First-principles data

r²SCAN gives diffusion of the Ti vacancy along the Σ17 (410)[001] symmetric tilt grain boundary in rock-salt TiN (remark: not checked against measurements) a defect segregation energy, E_seg, from the TiN bulk to the boundary (negative for attraction) of -0.60 eV.